Calculated properties

1. fluorinated (-111) face of monoclinic-phase HfO₂ carrying 18.3 fluorine atoms per square nanometer, C atom (bonded to 3 H and C; 1.9 Å above the adsorbate-free surface's top heavy atom) of intact adsorbed ZnEt2, coverage 0.76 per nm²: r²SCAN ΔSCF on r²SCAN+rVV10 geometries (remark: its lab check passed, but had no case like this; the surface is metastable, as it has a lower form; a bond of the surface opens) core-level C 1s binding energy (from the vacuum level of the adsorbate-free surface, calibrated to one measured line) 289.84 eV
2. SiO₂(101) (α-cristobalite, single SiOH: 4.9 nm⁻²), C atom (in C5H12CuNO; bonded to H, O and 2 C) of the adsorbed product of the step O-H* + Cu(dmap)2 → O-Cu(dmap)* + Hdmap (dmap = 1-dimethylamino-2-propoxo), coverage 0.61 per nm²: HSE06 ΔSCF on r²SCAN+rVV10 geometries (remark: its lab check passed, but had no case like this; the product may have lower forms) core-level C 1s binding energy (from the vacuum level of the adsorbate-free surface, calibrated to one measured line) 292.42 eV